At the r2SCAN+rVV10//rev-vdW-DF2 level, the reaction HCl* → Cl* + H* on Si-terminated TaSi2(10-12) precovered with 5.9 Si per nm² (A = 1.53 nm²) (remark: the same calculation in rev-vdW-DF2 missed its lab check on clean surfaces' barriers; the search may have missed a lower arrangement of the layer) shows a forward barrier E_a,fwd, referenced to the adsorbed reactant of 0.12 eV, an E_TS − E(separately adsorbed products) of 1.52 eV, an energy of the activated complex relative to the reactant in the gas phase of -0.16 eV and a ΔE_TS relative to the clean surface (gas-phase reference for both) of 0.00 eV.

According to DFT-HSE06, Mn on B's site in cubic BAs [F-43m] (in its lowest form at each charge) (remark: not checked against measurements) has a (+/0) donor level above the valence band of 0.03 eV, a shift per unit pressure of the (+1/0) defect level measured from the valence band edge, E_T − E_V of 3 meV/GPa and a ∂(E_CBM − ε(+1/0))/∂P of -9 meV/GPa.

At the r2SCAN+rVV10 on rescaled r2SCAN geometries level, interstitial boron diffusion in Ti2AlN [P63/mmc, #194] (remark: not checked against measurements) shows a classical energy barrier to three-dimensional migration (no ZPE) of 5.12 eV and a 3D diffusion barrier with r2SCAN zero-point correction of 5.16 eV.

According to r2SCAN+rVV10, a C atom (bonded to H, 2 C and Co, and to Ni of the surface) of intact adsorbed CoCp2 on bare NiSi(010), in the setting Pnma, whose b is the shortest axis (coverage 0.89 per nm²) (remark: the thin slab distorts; the surface is metastable, as it has a lower form; partly dissociated, with a bond stretched by over 18%; a bond of the surface opens) has a C-H bond distance of 1.15 Å, a shortest C–C bond length of 1.40 Å, a largest bonded C–C distance of 1.50 Å, a C-Co bond distance of 2.12 Å, a length of the C-Ni bond to the substrate of 2.27 Å and a height relative to the topmost heavy atom of the surface before adsorption of 1.8 Å.

At the r2SCAN+rVV10 on r2SCAN geometries level, an extra Ni atom in amorphous AlN (charge -1, Fermi level at mid-gap, mean over cells' lowest sites) (remark: not checked against measurements; a learned potential made the glass; charge or spin leaves the guest in some cells) shows a solution energy referenced to bulk Ni of 1.97 eV and a solution energy referenced to the isolated Ni atom of -2.88 eV.

At the HSE06 ΔSCF on r2SCAN+rVV10 geometries level, a C atom (bonded to H and 2 C, and to Si of the surface; one of 2 alike) of intact adsorbed aniline on (2×2) adatom and rest-atom reconstruction of bare Si(111) (0.65 nm⁻² coverage) (remark: the real surface's full reconstruction is left out) shows a binding energy E_b of the carbon 1s level with respect to the vacuum level of the surface without adsorbates (calibrated to one measured line) of 289.10 eV.

According to r2SCAN ΔSCF on r2SCAN+rVV10 geometries, a Si atom (in SiH2; bonded to 2 H, and to 2 O of the surface) of the adsorbed product of the step O-H* + O-SiH3* → (O)2SiH2* + H2 (earlier: SiH3(NiPr2) binds at O-H and loses NiPr2 as HNiPr2) on hydroxylated α-Al2O3(0001) slab carrying 15.3 bridging OH groups per square nanometer of surface (0.73 nm⁻² coverage) (remark: not checked against measurements; the product may have lower forms) has a Si 2p3/2 core-level shift (CLS) referenced to Si coordinated by 3 H and N in gas-phase SiH3(NiPr2) of -0.91 eV, an initial-state Si 2p3/2 CLS vs. Si bonded to 3 H and N in gas-phase SiH3(NiPr2) of -0.16 eV and a final-state (screening) contribution to the Si 2p3/2 core-level shift relative to Si bonded to 3 H and N in gaseous SiH3(NiPr2) of -0.75 eV.

According to ωB97M-V/SMD//B3LYP-D4, the second transition state in the aqueous cleavage of the Hf-O bond of Hf(OH)3-OSi(OH)3 (a cluster model of a silicate of Hf) by HF2⁻ (3 further explicit waters, etchant at 1 mol/L, a path on which the metal first binds the new group; at this point: Hf-F forms) has a WBI(Hf–F, forming) of 0.12.

According to r2SCAN+rVV10//rev-vdW-DF2, isomerization of cyclic C(CC)CCHCHCH(ads) to CCHCHCHCCC(ads) over Al/Ru-terminated RuAl (110) (remark: the same calculation in rev-vdW-DF2 missed its lab check; the slab's lower magnetic state isn't used) has a forward barrier E_a,fwd, referenced to the adsorbed reactant of 1.14 eV.

According to HISS, an extra hydrogen atom in an interstitial position near the boundary between Al2O3 (amorphous) and WSe2 (monolayer) (depth of 4.8 Å in amorphous Al2O3 from interface 1, 1 O neighbor(s) in charge state +1, 2 Al neighbor(s) in charge state -1) (remark: one site in one model; shallow levels aren't counted; includes a wider rearrangement of the stack; its depth differs with its charge) has a stable charge state with the Fermi level at the VBM of monolayer WSe2 of 1 e and a thermodynamically stable charge state q at E_F = E_c of monolayer WSe2 of -1 e.

According to HSE06 ΔSCF on r2SCAN+rVV10 geometries, a P atom (bonded to 3 O and C) of intact adsorbed BuPO3H2 on a-SiO2 with F coverage of 4.1 nm⁻² (0.69 nm⁻² coverage) (remark: not checked against measurements; one small patch, and a learned potential made the glass; the surface is metastable, as it has a lower form) has a core-level P 2p3/2 binding-energy shift (relative to P bonded to 3 O and C in gaseous BuPO3H2) of 1.69 eV.

At the rev-vdW-DF2 level, an ordered monolayer of the phosphonic acid C8H19O3P (R-PO(OH)2 → RPO3* + H2, R = octyl) on adsorbate-free NiAl(110) (2-molecule cell, 3.46 molecules/nm²) (remark: not checked against measurements; the molecules pull a cation off the surface, and may etch it) shows a SAM formation energy per molecule vs the unfunctionalized surface and gas-phase precursor (negative if exothermic) of -3.42 eV and an areal reaction energy ΔE/A (uncoated surface and gas as reference, ΔE < 0 favorable) of -11.8 eV/nm².